DFT results

| crystal | symmetry | system | theory | highest stable charge state [e] |
|---|---|---|---|---|
| InAl3As4 | P-43m | Mo on Al's site, an ordered alloy | HSE | 1 |